Computed values

At the GGA-PBEsol level, FeNiTlS$_2$ (space group I$\bar{4}$m2) (remark: not the ground state) shows a density of states within about 0.4 eV of the Fermi energy of 0.669 states/eV per atom, a spin polarization near the Fermi level of 24.26 % and a largest local magnetic moment (spin contribution) of 1.647 μ_B.
At the r²SCAN+rVV10 level, a neutral oxygen self-interstitial in BaCaNb$_2$O$_6$ (space group Amm2) (supercell of 30 atoms) shows a density of states within about 0.4 eV of the Fermi energy of 0.211 states/eV per atom.
According to LDA, B substituting for C in Cr3TaCN3 (space group P3m1) (1 in 4) has a density of states within about 0.4 eV of the Fermi energy of 0.491 states/eV per atom.
According to GGA-PBEsol, MoCoAl10 (space group R-3) has a density of states within about 0.4 eV of the Fermi energy of 0.484 states/eV per atom.
At the GGA-PBEsol level, a Ge-for-Ga substitution in Cu₂MnGaTe₄ (copper manganese gallium telluride) (space group I4̄) (1 in 4) shows a density of states within about 0.4 eV of the Fermi energy of 0.295 states/eV per atom, a spin polarization near the Fermi level of 57.60 %, a cell spin magnetic moment of 16.98 μ_B and a largest local magnetic moment (spin contribution) of 3.828 μ_B.
At the LDA level, the neutral niobium vacancy (next to 6 Br) in NbPBr (space group P$\bar{6}$m2) (biaxially strained by -0.75% in the (0001) plane, cell of 24 atoms) shows a density of states within about 0.4 eV of the Fermi energy of 0.616 states/eV per atom.
According to r²SCAN, Pd substituting for Co in Mo3CoB3 (space group Cmcm) (1 in 6) has a density of states within about 0.4 eV of the Fermi energy of 0.435 states/eV per atom.
According to revTPSS, W substituting for Nb (next to 3 C and 3 N) in Nb3CN2 (space group P-6m2) (1 in 12) has a density of states within about 0.4 eV of the Fermi energy of 0.337 states/eV per atom.
According to WC, V$_3$MoO$_6$ (space group R3) (remark: doubtful: the result may owe much to the strain of another method's geometry) has a density of states within about 0.4 eV of the Fermi energy of 0.577 states/eV per atom and a spin polarization near the Fermi level of 62.18 %.
At the GGA-PBEsol level, a zinc-for-aluminum substitution (site 4 of 5) in TiMoAl$_{10}$ (space group P312) (1/30 substitution) (remark: doubtful) shows a density of states within about 0.4 eV of the Fermi energy of 0.526 states/eV per atom.
According to LDA, a neutral K vacancy in KBi2 (space group Fd-3m) (24-atom cell) (remark: doubtful: the k-mesh, or the interpolation on it, may be too coarse) has a density of states within about 0.4 eV of the Fermi energy of 0.289 states/eV per atom.
According to LDA, a germanium-for-bismuth substitution in NaBi (space group P4/mmm) (doped with 6.25% germanium) has a density of states within about 0.4 eV of the Fermi energy of 0.380 states/eV per atom.
According to GGA-PBEsol, neutral antisite tin on the gallium sublattice in Mn$_2$GaAlSn$_2$ (space group P4mm) (supercell of 24 atoms) has a density of states within about 0.4 eV of the Fermi energy of 0.646 states/eV per atom, a spin polarization near the Fermi level of -21.23 % and a largest local magnetic moment (spin contribution) of 2.095 μ_B.
At the GGA-PBEsol level, NiRhCuAl (space group Pmm2) shows a density of states within about 0.4 eV of the Fermi energy of 0.785 states/eV per atom and an energy relative to the composition-weighted average of Ni$_2$CuAl and Rh$_2$CuAl in their Pmm2 forms of 33.73 meV per atom.
At the GGA-PBE level, neutral antisite arsenic on the tantalum sublattice in TaNbAsP (space group Imm2) (supercell of 36 atoms) shows a density of states within about 0.4 eV of the Fermi energy of 0.331 states/eV per atom.
At the GGA-PBE level, a phosphorus-for-selenium substitution (next to 3 Pt) in HfPtSe$_4$ (space group P$\bar{3}$m1) (1/16 substitution) shows a density of states within about 0.4 eV of the Fermi energy of 0.214 states/eV per atom.